DFT results

1. Ti2TaCo3 (101) surface in P4/mmm, film thickness 8.2 Å: GGA-PBEsol surface energy 2.65 J m⁻²
2. Mg2Pb3S3Se2 (11-20) surface in R3m, film thickness 4.0 Å: MS2 (remark: doubtful: it includes the strain energy of another functional's geometry) surface energy 0.26 J m⁻²
3. Pd2Au3In2 (001) surface in C2/m, film thickness 13.2 Å: GGA-PBEsol surface energy 1.08 J m⁻²
4. ZnO (110) surface in I4/m, film thickness 11.6 Å: WC (remark: doubtful: it includes the strain energy of another functional's geometry) surface energy 0.63 J m⁻²